DFT results

Calculations on Nb substituting for Ti (Nb_Ti) (site 1 of 3) in VTa₄Ti₃C₄ (space group P3m1) (1 out of 12) with r2SCAN meta-GGA yield an energy of substitution of 0.1 eV.
Calculations on Ba substituting for Rb in RbTe (space group Pbam) (1 in 16) with MACE-MPA-0 (machine-learned potential) yield an energy of substitution of -1.4 eV.